DFT results

formula, space group, system, functional, result
AlTaO4, C2/m, "(110) surface plane, 10.9 Å thick layer", HSE06@PBE, computed lowest direct bandgap 5.763 eV
Al2PCl, Pmn21, "sheet, 1 layer", PBE+D3(BJ), ⟨d_NN⟩ 2.252 Å; separation of the outermost nuclei along the surface normal 8.865 Å; a 3.627 Å; lattice parameter b 4.889 Å
CoC2N2S2, C2/m, "2D form, number of layers: 2", DFT (LDA), net magnetic moment μ 0.14 μB per atom
ZrTiS4, P-3m1, "V substituting for Ti, 1 in 4", PBE+D3(BJ), net magnetic moment of the simulation cell (spin only) 1.062 Bohr magnetons; highest spin moment of any atom 0.990 Bohr magnetons